DFT results

YTa3N6 in P21/m, monoclinic by HSE06 → calculated maximum gap around the Fermi energy 1.340 eV, calculated energy gap between occupied and unoccupied states 1.340 eV
δ′-dititanium nitride, substitutional silver impurity at the titanium site, 1 in 20 by PBEsol → ΔE_sub 3.82 eV